Computed values

- SnSrSe$_2$ (space group R-3m): GGA-PBEsol elastic Debye temperature 247.2 K